First-principles data

AlN (aluminum nitride), (H_i + Y_Al) complex, charge 0, spin 1/2, about Cs symmetry, nucleus: Al with 4 N at 1.85 to 1.93 Å and 1 H at 2.00 Å, 2.0 Å from the atom with the most spin, mean of 2 alike; HSE06 hybrid DFT (remark: this charge is never the stable one; the isotropic part lacks core polarization); isotropic hyperfine parameter a for ²⁷Al -10.0 MHz; axial part b of the aluminum-27 hyperfine interaction (A∥ = A_iso + 2b) 0.84 MHz